First-principles data

## single tantalum adatom on copper (110) subjected to 1.5% in-plane biaxial compression
r²SCAN+rVV10 results
remark: the adatom is metastable, as it's lower once it enters or rearranges the surface; the adatom is partly embedded, or the surface buckles under it
d(ad–Cu), shortest, most stable site: 2.47 angstrom
adsorption height at the most stable site, measured from the clean surface's topmost atom: 0.80 angstrom
Bader charge at the most stable site: 0.91 e
unsigned Hirshfeld spin moment of the adatom in its ground-state adsorption site: 0.47 μ_B